formula	system	method	remark	result
NH3 adsorbed on an α-cristobalite SiO2(101) slab carrying 4.9 NH2 per nm²	molecular adsorbate, areal density 0.61 nm⁻²	HSE06-D3//r2SCAN+rVV10	not checked against measurements; the surface is metastable, as it has a lower form	E_ads (negative for stable adsorption) -0.41 eV
Mo(PhMe)2 adsorbed on Mo(110)	-	optB88-vdW//rev-vdW-DF2	the same calculation in rev-vdW-DF2 missed its lab check	adsorption energy (negative values indicate binding) -1.94 eV; formation energy (reference species: Mo(s), CH4(g), H2(g)) 13.11 eV
EtOH adsorbed on bare wurtzite ZnO(10-10)	coverage 0.75 per nm², intact	rev-vdW-DF2//r2SCAN+rVV10	-	E_ads (negative for stable adsorption) -1.37 eV
CO adsorbed on bare W(110)	coverage 0.88 per nm², intact	rev-vdW-DF2	the same calculation in r2SCAN+rVV10 missed its lab check	E_ads (negative for stable adsorption) -2.05 eV